DFT results

With r2SCAN meta-GGA, we obtain for Zr₅Pt [Cmmm] a states at Fermi level with spin-orbit coupling of 0.86 per eV per atom and a cohesive energy with spin-orbit coupling of 5.85 eV/atom.
Calculations on La₂Cu₄GaGe₃ [P-4m2] with r2SCAN meta-GGA yield a states at the Fermi level per eV per atom of its element (Ge 4p) of 0.38.
With r²SCAN+rVV10, we obtain for AgVP₂S₆ [P2/c] a gap slope with pressure of -72.2 meV/GPa, a computed gap slope with log volume of 1.86 eV, a computed least direct gap slope with log volume of 1.53 eV, a log moment slope with log volume of 0.31 and a hydrostatic bulk modulus of 25.7 GPa.
With r²SCAN+U, we obtain for GeV₃O₉ [Cc] a magnetic moment of 0.08 μB per atom.
Calculations on Cs₂MoOS₃ [Pnma] with r²SCAN+rVV10 yield a nearest neighbours (Mo–O) of 1.74 Å, a nearest neighbours (Mo–S) of 2.20 Å, a nearest neighbours (Cs–O) of 3.16 Å and a nearest neighbours (Cs–S) of 3.49 Å.
Calculations on Rb₂NbCl₆ [Fm-3m] with r²SCAN+rVV10 yield an electron density of states mass of 2.6 m_e, an effective density of conduction states at 300 K of 1.1e+20 per cm³, a distance to the next conduction band of its spin of 0.00 eV, a distance to the conduction bottom of the other spin of 0.46 eV, a hole mass of 5.9 m_e and a hole density of states mass of 8.4 m_e.
Calculations on NH₄CdPO₄·H₂O [Pnma] with r²SCAN+SOC yield a r2SCAN gap with the coupling of 4.10 eV.
Calculations on Sr2Pd4GaAs3 [P-4m2] with r2SCAN meta-GGA yield a plasma frequency of 4.29 eV, a rms Fermi velocity of 4.90 ×10⁵ m/s, a resistivity times mean free path of 13.9 ×10⁻¹⁶ Ω m², a lowest plasma frequency of 3.20 eV, a highest plasma frequency of 4.75 eV and a resistivity times mean free path along best axis of 11.4 ×10⁻¹⁶ Ω m².
Calculations on C₁₀H₁₆O [P2₁] with r²SCAN+rVV10 yield a field gradient Vzz (O) of -16.8 ×10²¹ V/m², a field gradient's asymmetry (O) of 0.31, a quadrupole coupling size (O) of 10.4 MHz and a highest NQR line (O) of 3.06 MHz.
With r²SCAN+rVV10, we obtain for BiSb₂Te₃ [P-3m1] an interband ε2 (3 eV) of 15 and an interband ε2 (5 eV) of 2.8.
With r²SCAN+U, we obtain for TlAg₂CuF₆ [P-1] a formation energy of -1.63 eV per atom.
Calculations on Y₂RuPdAl₄ [Amm2] with r2SCAN meta-GGA yield a bulk modulus of 91 GPa.
Calculations on NdSb₂ [Cmce] with r²SCAN+rVV10 yield a mean interband ε2 from 800 to 2500 nm of 23.
Calculations on WPd₂Pt₃ [Cmmm] with r2SCAN meta-GGA yield an absorption of a small sphere in water (400 to 700 nm) of 7.7 μm²/μm³ and an absorption of a small sphere in water (700 to 1350 nm) of 2.9 μm²/μm³.
With r²SCAN+rVV10, we obtain for cubic perovskite BaZrS₃ an electron effective mass of 0.29 electron masses.
Calculations on C₄₄H₂₆ [P-1] with r²SCAN+rVV10 yield a bulk over shear modulus of 3.02, a longitudinal sound speed of 3.72 km/s, a transverse sound speed of 1.78 km/s, a mean sound speed of 2.00 km/s, a Debye temperature of 284 K and a minimum lattice thermal conductivity of 0.92 W/(m K).